With GGA-PBEsol, we obtain for the (110) surface of CoPdZn2 (P4/mmm) (8.2 Å film) a magnetization M of 0.30 μB per atom.

Calculations on the (001) surface plane of Cd4SnS5 (I4/mmm, no. 139) (t_film = 13.6 Å) with SOGGA (remark: doubtful: it includes the strain energy of another functional's geometry) yield a surface energy per unit area of 0.47 J m⁻².

With LDA, we obtain for the (100) surface of RhPd2Cu5 (I4/mmm) (5.7 Å film) a density of electronic states g(E) within roughly 0.2 eV on either side of the Fermi level of 1.040 states/eV per atom.

With HSE, we obtain for a neutral Ir monovacancy (V_Ir) in IrGe2 (C2/m, no. 12) (supercell size: 36 atoms) a density of electronic states g(E) within roughly 0.4 eV on either side of the Fermi level of 0.265 states/eV per atom.

With MACE-MPA-0 (machine-learned potential), we obtain for Ga3AlP3Sb (R3m) (remark: without LO-TO splitting) a highest phonon wavenumber at q = 0 (without LO–TO splitting) of 412 cm^-1.

With GGA-PBEsol, we obtain for MnFe2Ni (R-3m, no. 166) (remark: doubtful) a density of electronic states g(E) within roughly 0.2 eV on either side of the Fermi level of 1.291 states/eV per atom, an average Fermi velocity of 2.922 10⁵ m/s, a spin polarization around the Fermi energy of -8.53 %, an isotropic shear modulus μ (Hill approximation) of 136.1 GPa, a VRH Young's modulus of 338.6 GPa and a stiffness matrix element C11 of 450.8 GPa.

With GGA-PBEsol, we obtain for Hg substituting for Ag in Pd2AgCuIn (R3m) (1 in 7) a density of electronic states g(E) within roughly 0.4 eV on either side of the Fermi level of 0.508 states/eV per atom.

Calculations on Mg5PtZn4 (P4/mmm, no. 123) with r²SCAN yield an a-axis lattice constant of 3.186 Å and a lattice parameter c of 16.65 Å.